DFT results

When Al on Hf's site next to La on Hf's site in monoclinic HfO2 (P21/c) is calculated with hybrid DFT (HSE06) (remark: the host may rearrange around Al_Hf–La_Hf(0)), the total magnetic moment in charge state 0 is 0 μ_B.